Computed values

We ran DFT-LDA on TaNb3N4 [Pm] and found that its density of states within about 0.2 eV of the Fermi level is 0.298 states/eV per atom.